amorphous Ga-Zn oxide (Ga:Zn = 1:2), Zn atom (bonded to 4 O; 2.53 Å from the defect) at interstitial H (charge +1; as a hydroxyl; nearest metals Ga at 2.4 Å, Zn at 2.4 Å, Zn at 2.5 Å, Zn at 2.9 Å and Zn at 3.0 Å) by HSE06 on r2SCAN geometries (remark: such values missed their lab check; a learned potential made the glass; includes a lasting rearrangement of the glass) => zinc-67 quadrupolar coupling C_Q 23.6 MHz